Calculated properties

DFT (PBEsol) run on Al3Ni2Ru [P4/mmm, tetragonal] (remark: without LO-TO splitting) finished: highest optical phonon frequency at Γ = 379 1/cm
r²SCAN+rVV10 run on AlTi2W [P4/mmm, tetragonal] finished: electronic density of states near the Fermi level (within about 0.2 eV) = 0.545 states/eV per atom, average band velocity magnitude at E_F = 4.208 10⁵ m/s
DFT (r2SCAN) run on LaAgCu [C2/m] finished: lattice parameter along the a axis = 10.27 Å, lattice constant b = 4.310 Å, c lattice constant = 7.368 Å, mass per unit volume = 7.803 g/cm3, mean NN distance = 2.738 Å, β angle of the conventional unit cell = 125.9 deg
hybrid DFT (HSE06) run on AuGa5Te8 [C2, monoclinic], neutral native Ga interstitial, 56-atom cell finished: calculated widest band gap in the vicinity of the Fermi level = 0.640 eV, calculated E_gap (HOMO-LUMO) = 0.000 eV
DFT (PBEsol) run on HfN4Ti2Zr [R-3m, rhombohedral], Ta at the Hf position, 1 in 4 finished: substitutional energy = 1.42 eV
DFT (r2SCAN) run on CdS2Te2Zn3 [Cm, monoclinic], Ga at the Zn position (site 6 of 6), 1 in 12 finished: lattice parameter along the a axis = 28.18 Å, lattice constant b = 4.160 Å, c lattice constant = 7.264 Å, mean distance between the dopant and its 4 nearest neighbours = 2.637 Å, volume change per atom = 1.195 %
hybrid DFT (HSE06) run on In2OTi6(10-10) slab [P-3m1, trigonal], 20.3 Å film (remark: doubtful: it includes the strain energy of another functional's geometry) finished: surface energy γ = 1.79 J m⁻²
r²SCAN+rVV10 run on Au2BiY2(101) slab [P4/mbm, tetragonal], 10.3 Å film finished: work function φ = 3.36 eV
r²SCAN+SOC run on Ti5WRu4 [P4/mmm] finished: electronic density of states near the Fermi level (within about 0.2 eV) = 0.421 states/eV per atom
DFT (PBEsol) run on CaLa2Cu3 [P4/mmm] (remark: without LO-TO splitting) finished: highest optical phonon frequency at Γ = 175 1/cm
rev-vdW-DF2 run on Ag4AuIn7 [Amm2, orthorhombic], neutral Ag-site vacancy, 24-atom cell, from the pure elements (remark: doubtful: it includes the strain energy of another functional's geometry) finished: E_form = 0.29 eV
hybrid DFT (HSE06) run on corundum-type O3Ti2, Hf at the Ti position, 1 in 16 (remark: doubtful: it includes the strain energy of another functional's geometry) finished: substitutional energy = 0.24 eV
hybrid DFT (HSE06) run on FeNi3 [P4/mmm, tetragonal] finished: calculated energy band gap = 0.00 eV
DFT (r2SCAN) run on CuGe2La2Pd [P-6m2, hexagonal], neutral native Pd interstitial, 24-atom cell finished: electronic density of states near the Fermi level (within about 0.4 eV) = 0.498 states/eV per atom
PET-OMat-S (machine-learned potential) run on NbS3Se3W2 [P3m1, trigonal], vanadium at the Nb position, 1 in 4 (remark: doubtful: it includes the strain energy of another functional's geometry) finished: substitutional energy = 0.30 eV
hybrid DFT (HSE06) run on CaGePt2Si(100) slab [P4/nmm, tetragonal], 12.7 Å film finished: work function φ = 4.04 eV